DFT results

1. orthorhombic AgZnMgF5 (Cmc2_1): HSE06 density 4.659 g/cm³, mean distance to the nearest neighbour 2.053 Å, lattice constant a 3.918 Å, lattice constant b 10.48 Å, lattice constant c 10.16 Å, mean distance from Mg to its 6 nearest neighbours 2.008 Å
2. tetragonal ordered Ge0.375Si0.625 (I-42m), As atom occupying a Ge lattice site (site 1 of 2), 1-in-24 replacement: PBEsol theoretical widest gap near the Fermi level 0.367 eV, theoretical gap between filled and empty levels 0.000 eV